Computed values

We ran B3LYP-D4/C-PCM with 12 explicit outer waters on aqueous [WF6]⁻ (octahedral, doublet) and found that its average tungsten–fluorine bond length is 1.914 angstrom, its number of solute–outer water hydrogen bonds with the solute as donor is 0.00 and its number of hydrogen bonds accepted from outer-sphere water molecules is 3.
We ran B3LYP-D4/C-PCM with 12 explicit outer waters on [WO2F(OH)(H2O)2](aq) (octahedral, S = 0) and found that its average tungsten–fluorine bond length is 1.927 angstrom, its mean W–oxo bond distance is 1.746 angstrom, its W–O(H) bond length (avg.) is 1.917 angstrom, its mean tungsten–oxygen distance for inner-sphere water ligands is 2.278 angstrom, its number of solute–outer water hydrogen bonds with the solute as donor is 5 and its number of hydrogen bonds accepted from outer-sphere water molecules is 6.